{"compound": "gas-phase reaction CoCp(CO)2 → Co(CO)2 + Cp", "method": "ωB97M-V//PBE0-D3(BJ) in PySCF", "remark": "not checked against measurements; unsure, as CCSD(T) disagrees", "ΔrH(298 K) [kJ/mol]": 314.2}
{"compound": "one H substituting for O in amorphous In-Ga-Zn oxide (In:Ga:Zn = 2:1:2)", "system": "n = 19 electron-trap sites, EF = E_CBM", "method": "DD-PBE0", "remark": "a learned potential made the glass; not checked against measurements", "fraction of sites for which q = +1 is the stable charge state [%]": 100}
{"compound": "amorphous InGaO_x (In/Ga = 1/1)", "system": "H atom (of a hydroxyl; nearest O at 0.980 and 2.09 Å; its O has Ga at 1.89 Å (which has 4 O), In at 2.30 Å (6 O), In at 2.46 Å (5 O)) at interstitial H (charge -1; as a hydroxyl; nearest metals Ga at 2.4 Å, In at 2.6 Å, In at 2.7 Å, Ga at 2.8 Å and Ga at 2.9 Å)", "method": "LAK on r²SCAN geometries", "remark": "such values missed their lab check, which had only other elements; a learned potential made the glass; the structure isn't a minimum in HSE06; metals trap two of the electrons, and in HSE06 such forms are almost never as stable as charge +1; includes a lasting rearrangement of the glass", "²H NMR quadrupolar coupling parameter C_Q [MHz]": 0.254, "EFG asymmetry parameter η": 0.06}
{"compound": "Br-covered NiAl(110) at a coverage of 1.1 Br atoms/nm², starting from the clean surface", "system": "in-plane supercell area: 0.92 nm2", "method": "RPBE//r²SCAN+rVV10", "remark": "r2SCAN+rVV10 missed its lab check on level shifts", "surface work function [eV]": 4.51, "work function change relative to the unmodified surface [eV]": -0.11}
{"compound": "amorphous TiO₂ surface with an OH density of 4.1 nm⁻²", "system": "bis(ethylcyclopentadienyl)ruthenium adsorbed on a full inhibitor layer of (dimethylamino)trimethylsilane (bound by SiMe3(NMe2) + H* → SiC3H9* + C2H7N; 3.4 per nm²), less one molecule per cell,, 1.46 nm² periodic slab model", "method": "transition-state theory on r²SCAN+rVV10", "remark": "not checked against measurements; one patch of a glass that a learned potential made; with estimated vibrations", "Arrhenius activation energy for molecular desorption (250 °C) [eV]": 0.85, "log10 of the desorption prefactor of the molecularly adsorbed species in s⁻¹ at 250 °C": 18.2, "log10 k_des (k_des in s⁻¹) for desorption of the intact molecule at 150 °C": 8.1, "log10 k_des (k_des in s⁻¹) for desorption of the intact molecule at 250 °C": 10.1, "log10 k_des (k_des in s⁻¹) for desorption of the intact molecule at 350 °C": 11.4}
{"compound": "gaseous [GaF3]2", "system": "name: gallium trifluoride dimer", "method": "r²SCAN-D4//ωB97X-D3(BJ)", "remark": "this method's mean absolute error is over its lab check's limit", "vertical ionization potential [eV]": 13.13}
{"compound": "silicon (space group Fd-3m) substitutionally doped with indium to 9.2×10²⁰ atoms/cm³ (1.85 atomic percent)", "system": "periodic charge-neutral doping, pristine r2SCAN lattice constants, SOC not included", "method": "TASK on r²SCAN geometries", "remark": "not checked against measurements", "Fermi level position below the VBM in a rigid-band model of the undoped host with the same number of holes [eV]": 0.323, "D(EF) for rigid bands of the pure host at matched hole density [per eV per cm³]": 4.5e+21}
{"compound": "an antiparallel bilayer of ZrSe2 midway between AbC AcB and AbC BaC stacking", "system": "at +4% biaxial strain, sites lettered from the bottom, anions in capitals", "method": "optB86b-vdW", "remark": "not checked against measurements; sensitive to the choice of valence shells", "relative energy ΔE (reference: AbC AcB stacking) [meV per unit cell]": 14.29, "interlayer distance between facing atomic planes [Å]": 3.168}